Calculated properties

- 1T-HfTe2, Ir_Hf, 1/9 substitution: optPBE-vdW substitutional energy 2.4 eV
- GaRhSe3, sheet: HISS conduction band minimum below the vacuum level 4.4 eV
- cubic Laves phase Cr2Ti: PBEsol+DMFT largest screened d-shell local moment in the paramagnetic phase 0.103 μB, instantaneous d-shell moment (maximum over sites) 1.990 μB
- TlSe-type In0.5Ga0.5Te, Co_Ga, 1/8 substitution: DFT (r2SCAN) (remark: doubtful: the moment doesn't fit the electron count, so bands are partly filled on this k-mesh) calculated highest occupied to lowest unoccupied eigenvalue gap 0.000 eV
- SnPb2S2Se (#6), P_S (site 4 of 4), 1/8 substitution: DFT (r2SCAN) lattice parameter along the a axis 6.027 Å, lattice parameter b 5.957 Å, unit cell dimension c 9.495 Å, average distance from the impurity site to the 6 nearest atoms 2.920 Å, volumetric strain based on volume per atom -1.520 %
- MgCdSSe (Pm), neutral Se vacancy (next to 3 Cd and 1 Mg), 32-atom cell: hybrid DFT (HSE06) average nearest-neighbor outward relaxation at the defect site -0.327 Å, maximum host-atom displacement 0.634 Å
- ordered Sn0.75Si0.25O2 (#71): SevenNet-l3i5 (machine-learned potential) formation energy per atom -1.8 eV atom⁻¹
- Co8NbTa2Ti (#25), neutral Co_Ta (next to 12 Co, 2 Nb and 2 Ta), 24-atom supercell, elemental reference states: DFT-PBEsol formation energy 0.9 eV
- SmLa3N4 (#221): r2SCAN+SOC maximum local spin moment 5.007 μB, magnitude of the largest atomic orbital magnetic moment 0.850 μB
- Al4Co2Ru3Ta (#38), neutral V_Co (next to 8 Al, 4 Co and 2 Ru), 40-atom supercell, elemental reference states: DFT-PBEsol formation energy 1.4 eV
- GaZnIrTi (#216), (110) slab, 6.5 Å slab: DFT (r2SCAN) WF 4.4 eV
- Sc4Y3N7 (#71), neutral V_Y (site 2 of 2), 28-atom supercell, elemental reference states: PET-OMat-S (machine-learned potential) formation energy 8.7 eV